Computed values

According to RPBE at r²SCAN's lattice, the Si-H pair (Si$_{\mathrm{In}}$–H$_{\mathrm{i}}$) in zinc-blende indium phosphide (q = 0, C3v) has a bond length r(H–Si) at the defect centre (64-site cell, one-point Brillouin-zone sampling) of 1.538 Å.